Computed values

LDA run on ZrInSeS (#160), (11-20) facet, 7.2 Å film (remark: doubtful: it includes the strain energy of another functional's geometry) finished: surface energy = 0.77 J/m2